Simulation summary

According to HSE06 on r2SCAN geometries, an O atom (bonded to 2 In and 2 Zn; 3.18 Å from the defect) at interstitial H (charge -1; as a hydroxyl; nearest metals Zn at 2.4 Å, Zn at 2.4 Å, Zn at 2.6 Å, Zn at 2.7 Å and In at 2.7 Å) in non-crystalline In–Ga–Zn oxide with [In]:[Ga]:[Zn] = 1:3:6 (remark: such values missed their lab check; a learned potential made the glass; it may ionize in a larger cell; metals trap two of the electrons, and in HSE06 such forms are almost never as stable as charge +1) has an electric quadrupole coupling constant C_Q of the O-17 nucleus of 1.15 MHz.
At the r2SCAN+rVV10 level, polar orthorhombic (Pca21) HfO2 with Mg on 3.12% of the cation sites and compensating vacancies on 1.56% of the O sites ((001) film at -3% biaxial strain, one quasi-random Hf31MgO63 cell, uniform polarization reversal through the tetragonal structure) shows an average anion displacement during polarization switching, measured against the cations of 0.580 Å and an anion effective charge Z_eff averaged over its displacement of -2.05 e.
According to rev-vdW-DF2, WOBr₂_ads on tungsten (110) (remark: this method missed its lab check on binding energies; some starts fell apart, so it may be short-lived) has an adsorption free energy in the harmonic approximation at 200 °C and 10 Pa of -3.85 eV, an adsorption free energy in the harmonic approximation at 300 °C and 10 Pa of -3.55 eV and an adsorption free energy in the harmonic approximation at 400 °C and 10 Pa of -3.25 eV.
According to ωB97M-V//ωB97X-D3(BJ), gaseous BMeBr2 (name: dibromo(methyl)borane) (remark: not checked against measurements) has an adiabatic electron affinity EA_ad of 0.27 eV and a VDE of the anion of 1.33 eV.
According to harmonic transition-state theory on optB88-vdW//rev-vdW-DF2, the reaction CuF* → Cu* + F* on Cu(111) (remark: the same calculation in rev-vdW-DF2 missed its lab check on barriers) has a lg(k_fwd/s⁻¹) at 200 °C of 11.0, a lg(k_fwd/s⁻¹) at 300 °C of 11.3, a lg(k_fwd/s⁻¹) at 400 °C of 11.6, a log10 of the reverse rate coefficient in s⁻¹ per surface site at 300 °C, for unit coverages of the reacting species of 11.7 and a log10 of the probability of reaction per surface impingement from the gas at 300 °C of 0.0.
According to HSE06, Cr at an interstitial site (Crᵢ) in cubic zinc selenide has a nearest-neighbour distance dNN of Cr (neighbour: Se), charge +2 of 2.68 Å and a nearest-neighbour distance dNN of Cr (neighbour: Se), charge +1 of 2.54 Å.
According to r2SCAN+rVV10//rev-vdW-DF2, the reaction AlH3(N(CH3)3)* → AlH3* + N(CH3)3* on Al-terminated θ-CuAl2(001) precovered with 8.2 Cl per nm² (1.46 nm² cell) (remark: the same calculation in rev-vdW-DF2 missed its lab check on clean surfaces' barriers; the surface itself rearranges; no saddle, and the path may rise further) has a forward barrier on the proposed reaction coordinate, measured from the adsorbed reactant of 1.52 eV.
At the r2SCAN level, an In atom (bonded to 6 O at 2.15 to 2.31 Å) in amorphous InGaZnO4 (cooled at 3 K/ps) (defect-free, quenched sample 1) (remark: such values missed their lab check, which had only other elements; a learned potential made the glass; the sign means little, as η is near 1) shows a ¹¹⁵In quadrupole coupling C_Q (eQV_zz/h) of -183 MHz and a η (EFG) of 0.94.